formula; space group; system; functional; near-Fermi-level density of states (DOS, window half-width ≈ 0.2 eV) [states/eV per atom]
hexagonal BaAu₅; P6/mmm; (10-10)-oriented surface, 8.0 Å film; DFT (PBEsol); 0.632